Calculated properties

## Mn11Sn8 (100) [Pnma, No. 62]
RPBE results
ΔE_ads of undissociated N2 at the RPBE level: -0.52 eV